We ran PBEsol on AgAuSb (space group P4/nmm, no. 129) (in the AuCuSb lattice) and found that its DOS within ~0.2 eV of EF is 0.288 states/eV per atom.

When AlGa3InSb5 (space group R3m, no. 160) ((0001) in-plane biaxial strain of -1%) is calculated with revTPSS, the cell volume per atom is 29.7 A^3/atom.

When Hf2Ta2TiSe10 (space group P3m1) (+1.5% biaxial strain in the (0001) plane, other dimensions held) is calculated with PBE+D3(BJ), the ⟨dNN⟩ is 2.624 Å, the shortest Ta–X distance (X in the first shell) is 2.626 Å and the maximum first-shell Ta–neighbour separation r_max is 2.628 Å.

We ran r2SCAN on InSc4YN6 (space group C2/m, no. 12) (remark: doubtful) and found that its electron effective mass is 0.40 mₑ.

We ran PBEsol on Cd2AsCl (space group R3m, no. 160) ((0001) in-plane biaxial strain of +0.8%) and found that its lattice strain perpendicular to the (0001) planes is -0.750 %.

We ran rev-vdW-DF2 on MoW3Te8 (space group P-6m2, no. 187) ((0001) in-plane biaxial strain of +1.5%) and found that its direction-averaged hole mass mh (harmonic mean) is 1.254 mₑ, its E_strained − E_unstrained is 5.166 meV atom⁻¹ and its avg. in-plane stress (+ = tension) is 2.177 GPa.

We ran PBEsol on PtCoGeSi (space group P4mm, no. 99) and found that its cell volume per atom is 13.5 A^3/atom.

When Hf4C3N (space group Pm-3m) is calculated with LDA, the computed bandgap energy is 0.00 eV.